Simulation summary

crystal & space group & system & method & remark & result \\
\hline
amorphous oxide of In and Ga in the atomic ratio 1:5 & - & Ga atom (neighbours O at 1.86, 1.89 and 1.92 Å; H at 1.56 Å; nearest metal In at 3.12 Å; 1.56 Å from the defect) at an O vacancy holding one H (charge +1; as H on metal; the missing O was bonded to 1 In and 2 Ga; nearest metals Ga at 1.8 Å, In at 2.3 Å, Ga at 3.0 Å, Ga at 3.6 Å and Ga at 3.7 Å) & r2SCAN ΔSCF & not checked against measurements; a learned potential made the glass; includes a lasting rearrangement of the glass; without the cell's charged background, about 0.2 eV higher per unit of positive charge & gallium 2p core-level binding energy minus its mean value in the film without defects 0.02 eV \\
interstitial O near the interfaces of the ZrO2/SiO2 stack on Si(001) & - & 1.5 Å into the amorphous SiO2 from interface 3, the second interface of SiO2 with ZrO2, bonded to 1 O + 1 Si at charge 0, bonded to 2 Si at charge -2 & HSE06 & one site in one model; one charge is only metastable; not converged with the cell's size; this method missed its lab check & ε(0/-2) − E_VBM, Si -0.77 eV; energy from the 0/-2 defect level up to the conduction band minimum of silicon 1.89 eV; trap energy ET − EV for the 0/-2 transition, with respect to the a-ZrO2 valence band 2.53 eV; E_CBM(a-ZrO2) − ε(0/-2) 2.53 eV; trap energy ET − EV for the 0/-2 transition, with respect to the a-SiO2 valence band 3.06 eV; E_CBM(a-SiO2) − ε(0/-2) 4.41 eV \\
hydrogen interstitial (H_i) in the vicinity of the monolayer MoS2/a-SiO2 interface & - & at a depth of 0.4 Å inside the single-layer MoS2 measured from interface 1, with 1 O bond(s) in the +1 charge state and 1 S bond(s) in the -1 charge state & HISS & one site in one model; includes a wider rearrangement of the stack; its depth differs with its charge; the same calculation in HSE06 missed its lab check & Hubbard U of the defect level, U_eff, with q = 0 as the middle charge state 0.15 eV \\
amorphous Ga-Zn oxide (Ga:Zn = 2:1) & - & O atom (bonded to 2 Ga and 1 Zn at 1.82 to 2.03 Å) (the lower in coupling of 2 such), defect-free, quenched sample 3 & LAK on r2SCAN geometries & such values missed their lab check; a learned potential made the glass; the sign means little, as η is near 1 & oxygen-17 quadrupolar coupling C_Q 4.83 MHz \\
OH-terminated α-cristobalite SiO2(101) with 4.9 single Si-OH groups per nm² & - & band of the Si-O stretch of OH bonded to Hf and Si (one mode per cell) at the reacting site after the step O-HfCl2(OH)* + H2O → O-HfCl(OH)2* + HCl (earlier: HfCl4 binds at O-H and loses Cl as HCl, then H2O replaces the grafted group's Cl with OH, releasing HCl), simulation cell of 1.6 nm² & PBEsol & the product may have lower forms & d_avg of the bonds involved in the stretching mode 1.680 Å \\
dissociation of adsorbed CH3CH2OH into adsorbed CH2CH2OH and H on PF3-precovered Mo(110) (3.6 PF3 per nm²) & - & A = 1.12 nm² & r2SCAN+rVV10//rev-vdW-DF2 & not checked against measurements & reaction energy with each species adsorbed separately -0.72 eV \\
bixbyite indium(III) oxide & - & (Ge_In–N_O) defect complex, charge +3, C1 symmetry, atom: the defect's N, with 1 O and 1 Ge as neighbours & r2SCAN & - & angle at the nitrogen atom between its bonds to O and Ge 101 deg \\
NH2/H-terminated GaN(10-10) (NH2 on every top Ga, H on every top N) with 6.1 HCl nm⁻² adsorbed & - & removal of one surface atom as GaCl3(g), cell area 0.99 nm² & HSE06//r2SCAN+rVV10 & not checked against measurements; an upper bound & energy cost of removal at the easiest site found, with any ligands abstracted from the surface 2.60 eV \\
3C-SiC & F-43m & Fe on C's site, charge +3, 3 unpaired electrons, Fe relaxed off the site, like an interstitial beside a vacancy, no free-carrier scattering, 1e20 defects/cm³ & r2SCAN + T-matrix and Boltzmann transport & this method missed its lab check on dopants that give free carriers; the defect's scattering is probably a little low; leaves out scattering by the defect's spin or reorientation; may not be converged in the phonon mesh & phonon thermal conductivity kph at 300 K for a Casimir length of 20 nm 25.2 W/(m K); phonon thermal conductivity kph at 300 K for a Casimir length of 100 nm 46.6 W/(m K); phonon thermal conductivity kph at 300 K for a Casimir length of 1000 nm 71.8 W/(m K) \\
indium gallium zinc oxide & #160 & point defect W_Ga, ordered host, defect in charge state +3 & r2SCAN + T-matrix & not checked against measurements; the defect's scattering is probably a little low; a charged defect's resonance can depend on the cell's size; the real, disordered material conducts heat much less well & lowest resonant phonon-scattering frequency, sharp or broad, from the scattering phase shifts 2.5 THz \\
bulk BAs (F-43m) in which 1.56% of the boron sites are occupied by silicon (impurity density 5.7×10²⁰ cm⁻³) & - & regularly spaced neutral dopants, constrained to the pristine r2SCAN cell, no SO coupling & LAK on r2SCAN geometries & not checked against measurements & Fermi level referenced to the CBM in the charged, jellium-compensated undoped cell with as many conduction electrons 0.192 eV \\
a-In–Ga–Zn–O with cation ratio In:Ga:Zn = 2:1:2 & - & Zn atom (with a share of the trapped electrons; neighbours O at 1.89, 2.04 and 2.07 Å; nearest metal In at 2.56 Å; 2.62 Å from the defect) at interstitial H (charge -1; as a hydroxyl; nearest metals Zn at 2.6 Å, Zn at 2.7 Å, In at 2.7 Å, Ga at 3.0 Å and Zn at 3.2 Å) & LAK on r2SCAN geometries & such values missed their lab check; a learned potential made the glass; it may ionize in a larger cell; metals trap two of the electrons, and in HSE06 such forms are almost never as stable as charge +1; includes a lasting rearrangement of the glass & ⁶⁷Zn quadrupole coupling constant (C_Q) 27.7 MHz; η (EFG) 0.54 \\
Ni(dmap)2 adsorbed on Ni/Si-terminated NiSi(111) & - & dmap: 1-dimethylamino-2-propoxide & RPBE//rev-vdW-DF2 & the same calculation in rev-vdW-DF2 missed its lab check on binding energies; some starts fell apart, so it may be short-lived & Gibbs free energy change on adsorption (harmonic) at 200 °C and 10 Pa -1.37 eV; Gibbs free energy change on adsorption (harmonic) at 300 °C and 10 Pa -1.10 eV; Gibbs free energy change on adsorption (harmonic) at 400 °C and 10 Pa -0.83 eV \\
silicon & - & point defect S_Si, neutral defects, 1 × 10²⁰ cm⁻³, 300 K, RTA & HSE06 (partly with r2SCAN force constants) + T-matrix and Boltzmann transport & the same calculation in r2SCAN missed its lab check; rough, as its electronic state depends on the k-points; the force constants are rough & 50% accumulation frequency of the lattice thermal conductivity 1.3 THz; MFP below which phonons contribute 50% of the lattice thermal conductivity 1000 nm \\
N(CH3)2/η2-CuAl(001) (Al/Cu-terminated, b < c < a setting) & - & A = 1.23 nm² & rev-vdW-DF2 & the surface itself rearranges & work function Φ at 2.4 nm⁻² 3.12 eV; Bader net charge per adsorbed species (mean) at 2.4/nm² -0.91 e; work function Φ at 3.2 nm⁻² 3.49 eV; Bader net charge per adsorbed species (mean) at 3.2/nm² -0.84 e; work function Φ at 4.1 nm⁻² 3.38 eV; Bader net charge per adsorbed species (mean) at 4.1/nm² -0.82 e \\
tetragonal SrTiO3 & I4/mcm & Rh on Ti's site, charge 0, spin 1/2, about C1 symmetry, nucleus: O with 1 Rh at 1.94 Å, 1 Ti at 2.01 Å and 2 Sr at 2.64 to 2.66 Å, 1.94 Å from the atom with the most spin & HSE06 & some of the distortion may be the host's own & site-projected net spin of p character (PAW sphere) 0.070 electrons \\
solid Lu(C10H10F7O2)3(phen) (C10H10F7O2 has SMILES CC(C)(C)C(=O)C=C([O-])C(F)(F)C(F)(F)C(F)(F)F) & - & molecular crystal, space group P21/c, 4 formula units per primitive cell, hypothetical packing copied from the Dy analogue & rev-vdW-DF2 & this method missed its lab check on differences between like compounds; this functional's sublimation energies depend on the pseudopotentials & static sublimation energy without vibrational contributions 196.2 kJ mol⁻¹; sublimation enthalpy at 298 K, estimated as the static lattice energy magnitude minus 2RT 191.2 kJ mol⁻¹; cohesive energy of the crystal relative to unrelaxed molecules 218.2 kJ mol⁻¹; single-molecule energy change on optimisation in vacuo from the solid-state geometry -22.0 kJ mol⁻¹ \\
migration of hafnium in the plane of the coincidence interface between Cu(111) and the N-terminated (111) face of TiN & - & 4:3 surface unit cells, twist angle 30°, in-plane strain in TiN of -2.4% and -2.4% & RPBE & the same calculation in r2SCAN missed its lab check; an idealized interface & diffusion activation energy along [-101], including any defect formation 3.58 eV; diffusion activation energy along [1-21], including any defect formation 3.58 eV \\
reaction of MoOCl3 with HCOOH to form MoO(HCOO)Cl2 and HCl in the gas phase & - & - & transition-state theory with Eckart tunneling on r2SCAN-D4//ωB97X-D3(BJ) & the same calculation in ωB97M-V missed its lab check on rates; overstated, as the saddle lies below the reactants & log10(k∞/cm³ molecule⁻¹ s⁻¹) at 100 °C -14.1; log10(k∞/cm³ molecule⁻¹ s⁻¹) at 200 °C -14.3; log10(k∞/cm³ molecule⁻¹ s⁻¹) at 300 °C -14.4; log10(k∞/cm³ molecule⁻¹ s⁻¹) at 400 °C -14.5 \\
Ir(111) with no preadsorbed species & - & band of the umbrella of CH3 bonded to N (mixed with the antisymmetric deformation of CH3 bonded to Si; 2 modes per cell) at the reacting site before the step SiMe3* → SiMe2* + Me* (earlier: SiMe3(NMe2) dissociates at its bond to NMe2), simulation cell of 1.0 nm² & r2SCAN+rVV10 & such values missed their lab check in r2SCAN+rVV10 & position of the band's lowest-lying mode in the harmonic approximation 1409 cm⁻¹; harmonic wavenumber of the highest mode in the band 1439 cm⁻¹ \\
interstitial H in amorphous In-Hf oxide (In:Hf = 5:1) & - & mean over samples & HSE06 (relaxed in HSE06) + transition-state theory with r2SCAN prefactors & a learned potential made the glass; the activation energy is too high, to judge by measurements on In-Ga-Zn oxides & log D (base 10, D in cm²/s) for the +1 charge state at 100 °C -18.0; log D (base 10, D in cm²/s) for the +1 charge state at 200 °C -14.4; log D (base 10, D in cm²/s) for the +1 charge state at 300 °C -12.1; log D (base 10, D in cm²/s) for the +1 charge state at 400 °C -10.4 \\
cubic Sc2O3 & Ia-3 & Fe migration by the vacancy mechanism, path: the lowest for long-range travel, on Sc's site, paired with a vacancy of Sc, charge -3 & r2SCAN & a rival form or path lies close; not checked against measurements & pressure derivative of the migration barrier, dE_m/dP -1.6 Å3 \\
hexagonal lanthana & - & point defect Al_i & DD-RSH-CAM & this charge state isn't settled & closest aluminum–oxygen distance, charge state 0 1.79 Å; closest aluminum–oxygen distance, charge state -1 1.78 Å \\
alpha-aluminum oxide & - & (Ga_Al–H_i) defect complex, lowest formation energy configuration for each q & DD-r2SCAN & not checked against measurements & P_min (q = -1, EF at VBM), lowest principal value of the elastic dipole tensor Pij (P > 0 for expansion) -2.7 eV; elastic dipole P_mid (intermediate eigenvalue, positive for outward expansion of the crystal), charge -1, EF = VBM 21.8 eV; P1 in the -1 charge state for EF = Ev (elastic dipole principal values ordered P1 ≥ P2 ≥ P3, positive for dilatation of the crystal) 21.8 eV \\
a-In–Ga–Zn–O with cation ratio In:Ga:Zn = 4:1:1 & - & In atom (bonded to 6 O; 3.68 Å from the defect) at an O vacancy with one H 2.9 Å away (charge -1; as H on metal; the missing O was bonded to 3 In and 1 Zn; the metals nearest to the vacant site are In at 1.9 Å, In at 2.1 Å, Zn at 2.2 Å, In at 2.2 Å and In at 3.6 Å) & r2SCAN & such values missed their lab check, which had only other elements; a learned potential made the glass; it may ionize in a larger cell; metals trap two of the electrons, and in HSE06 such forms are almost never as stable as charge +1 & ¹¹⁵In quadrupole coupling C_Q (eQV_zz/h) 115 MHz; η (EFG) 0.83 \\
gaseous SiBr3OOH & - & - & ωB97X-D3(BJ) & - & dipole moment μ 1.44 D \\
layered hexagonal (held flat) AlN with Dy on 25% of the cation sites & - & stress-free, one quasi-random Al36Dy12N48 cell & r2SCAN+rVV10 & - & mean net Bader charge of Al 2.50 e; mean net Bader charge of Dy 1.87 e; mean net Bader charge of N -2.34 e \\
Ge(100)-(2×1), with one H on each dimer atom, after adsorbing 3.1 HCl per nm² & - & reaction HCl(g) → HCl(surface, split or whole), 1.28 nm² cell & r2SCAN+rVV10 & this method missed its lab check on metals; a rebuilt layer, which a real surface needn't reach & mean reaction energy between zero coverage and this coverage -0.52 eV; mean reaction energy between 2.3 nm⁻² and this coverage -0.22 eV \\
interfacial Al in the Mo(110)/N-TaN(0001) coincidence interface (N-terminated TaN, WC structure type) & - & A = 1.05 nm² per solute, coincidence lattice of 15:14 surface meshes, azimuthal rotation 0.4°, TaN strained by 1.4% and -0.7% & PBEsol & the same calculation in r2SCAN missed its lab check; an idealized interface, with no sites tried inside the TaN; the fracture surfaces are metastable & effect of solute on work of separation, per solute atom, Rice-Wang (positive = cohesion-enhancing, negative = embrittling), Mo-side fracture surface carrying the solute -0.95 eV \\
pristine (-111) facet of m-ZrO2 & - & C atom (in C2H6N; bonded to 3 H and N; C-N 1.44 Å; one of 3 alike) of the adsorbed product of the step Hf(NMe2)3* → Hf(NMe2)2* + NMe2* (earlier: Hf(NMe2)4 dissociates at its bond to NMe2), surface concentration Γ = 0.75 nm⁻² & HSE06 ΔSCF on r2SCAN+rVV10 geometries & not checked against measurements; the product may have lower forms & core-level C 1s binding-energy shift relative to C bonded to 3 H and N in gaseous Hf(NMe2)4, a mean over 8 such atoms -0.73 eV \\
cubic Y2O3 & Ia-3 & F on O's site next to N on O's site, charge +1, spin 1/2, about C1 symmetry, nucleus: Y with 5 O at 2.21 to 2.32 Å and 1 N at 2.48 Å, 2.48 Å from the atom with the most spin & r2SCAN on HSE06 geometries & the isotropic part lacks core polarization & A_iso(⁸⁹Y) -19.3 MHz; A_dip(⁸⁹Y) (A∥ = A_iso + 2A_dip) -7.20 MHz \\
the reaction Ru(hfac)2(CO)2* → Ru(hfac)2(CO)* + CO* on Ru(0001) precovered with 15.7 Zn per nm² & - & 1.59 nm² cell, hfac: hexafluoroacetylacetonate & r2SCAN+rVV10//rev-vdW-DF2 & the same calculation in rev-vdW-DF2 missed its lab check on clean surfaces' barriers; it binds differently on the clean surface & ΔEa,app (covered − clean), with gas-phase reference states 4.97 eV \\